Calculated properties

* Y$_{2}$B in R$\bar{3}$m, constrained to the Y$_{2}$C lattice: DFT-PBEsol minimum optical phonon frequency ω$_{min}$ at the Γ point (imaginary modes negative) 116.3 1/cm
* PbSn in R-3m, -3% uniaxial strain along [1-100]: r²SCAN+SOC near-Fermi-level density of states (DOS, window half-width ≈ 0.2 eV) 0.141 states/eV per atom
* Sc$_{4}$As$_{3}$S in Cmmm: MACE-MPA-0 (machine-learned potential) bulk modulus B$_{0}$ 83 GPa
* Cs$_{2}$NaAlF$_{6}$ in Fm$\bar{3}$m: DFT-PBEsol calculated direct band gap 7.009 eV
* PtNiCu$_{2}$ in I$\bar{4}$m2: DFT-HSE06 (remark: doubtful: it includes the strain energy of another functional's geometry) E$_{form}$ -0.04 eV/atom
* Rh7In in Fm-3m: DFT-HSE06 cell volume per atom 14.1 Å3/atom
* ordered La$_{2}$Se$_{2.5}$S$_{0.5}$ in P$\bar{1}$: DFT-PBEsol crystal density 4.987 g/cm³, average nearest-neighbor distance 2.921 Å, unit-cell parameter a 7.253 Å, lattice constant b 7.269 Å, lattice parameter c 7.319 Å, average distance from the La site to its 6 nearest neighbors 2.970 Å
* Rb$_{2}$PdAsP in P2$_{1}$/m, +2.4% equibiaxial strain in (001): PET-MAD-S 1.6 (machine-learned potential) E$_{strain}$ 2.435 meV per atom, mean in-plane stress σ$_{∥}$ (positive = tensile) 0.505 GPa
* AgCu in P4/nmm: DFT-PBEsol cell volume per atom 14.0 Å3/atom
* TaHfMoRh in P4mm: DFT-PBEsol near-Fermi-level density of states (DOS, window half-width ≈ 0.2 eV) 0.530 states/eV per atom, VRH shear modulus G 74.59 GPa, Hill Young's modulus E$_{H}$ 200.6 GPa, elastic stiffness c11 333.5 GPa, elastic stiffness c12 178.8 GPa, elastic stiffness c13 139.9 GPa
* Cs$_{2}$PbZn$_{2}$S$_{4}$ in C2/m: DFT-r2SCAN mean high-frequency relative permittivity 5.109, directionally averaged long-wavelength refractive index 2.260
* SrCaMnSeO$_{6}$ in I$\bar{4}$: DFT-HSE06 (remark: not the ground state) near-Fermi-level density of states (DOS, window half-width ≈ 0.4 eV) 0.035 states/eV per atom, spin polarization near E$_{F}$ 86.02 %, maximum atom-resolved spin moment 2.940 μB
* L12 Ni$_{3}$Ge in Pm$\bar{3}$m, -1.5% equibiaxial strain in (111): rSCAN (remark: doubtful: the average over energy may be far from the value at the Fermi level itself, and can even change the other way) near-Fermi-level density of states (DOS, window half-width ≈ 0.2 eV) 0.561 states/eV per atom
* Ni$_{2}$CuGa$_{4}$ in I4/mmm: SevenNet-l3i5 (machine-learned potential) (remark: without LO-TO splitting) ω$_{max}$(Γ) 259 1/cm
* Cd$_{3}$In in Pm$\bar{3}$m: HSEsol (remark: without LO-TO splitting) ω$_{max}$(Γ) 122 1/cm
* V$_{5}$Mo$_{3}$ in Pmm2: DFT-HSE06 near-Fermi-level density of states (DOS, window half-width ≈ 0.2 eV) 0.856 states/eV per atom
* ordered In$_{0.5}$Al$_{0.5}$P$_{0.75}$As$_{0.25}$ in R3m, +1.5% equibiaxial strain in (0001): DFT-PBEsol cell volume per atom 23.9 Å3/atom
* La$_{3}$SbBiAs in C2/c: v2-sregTM near-Fermi-level density of states (DOS, window half-width ≈ 0.4 eV) 0.171 states/eV per atom
* SnSi$_{5}$ in I$\bar{4}$m2, +3.6% [110] uniaxial strain: r²SCANh calculated direct band gap 0.772 eV
* Ca$_{4}$LaYN$_{4}$ in P2/m: DFT-r2SCAN near-Fermi-level density of states (DOS, window half-width ≈ 0.4 eV) 0.159 states/eV per atom, maximum phonon frequency at Γ (simulation cell) 532.2 1/cm, energy relative to the composition-weighted average of Ca$_{2}$LaN$_{2}$ and Ca$_{2}$YN$_{2}$ in their R$\bar{3}$m forms 16.31 meV per atom
* Ba$_{4}$Pb$_{2}$BiAsSb$_{2}$ in Pm: DFT-HSE06 cell volume per atom 41.2 Å3/atom
* Mg$_{3}$Cu$_{2}$In in P4/mmm, +1.5% equibiaxial strain in (001): DFT-HSE06 (remark: doubtful: this method may have relaxed the cell to another structure than the given one) E$_{strain}$ 3.164 meV per atom, mean in-plane stress σ$_{∥}$ (positive = tensile) 1.401 GPa
* SnGeSi2O8 in P2/m: PET-OMAD-S+D3(BJ) (machine-learned potential) minimum optical phonon frequency ω$_{min}$ at the Γ point (imaginary modes negative) 146.2 1/cm, lattice thermal conductivity at 300 K, averaged over x, y and z 33.76 W/m-K, orientation-averaged phonon thermal conductivity at 300 K for isotopically pure material 35.05 W/m-K
* Li$_{2}$CrOF$_{5}$ in Cm: MVS maximum atom-resolved spin moment 1.226 μB